Calculated properties

When Ca3SrTaNbO9 (#156) is calculated with GGA-PBEsol, the electron effective mass is 0.68 electron masses.
When AuSeCl (#2) is calculated with rVV10, the electron effective mass is 0.25 electron masses.
When BaZnSbH (#156) is calculated with HSE, the electron effective mass is 0.17 electron masses.
We ran BEEF-vdW on Ba4N2BrI (#166) and found that its electron effective mass is 0.62 electron masses.
We ran r²SCAN on LiAg2SbS4 (I-4) and found that its electron effective mass is 0.25 electron masses.
We ran BEEF-vdW on ordered CdS0.2Se0.8 (#82) and found that its electron effective mass is 0.07 electron masses.
We ran LDA on HfGeO4 (#65) and found that its electron effective mass is 0.35 electron masses.
When Na2PdS2 (Cmc21) is calculated with GGA-PBEsol, the electron effective mass is 0.65 electron masses.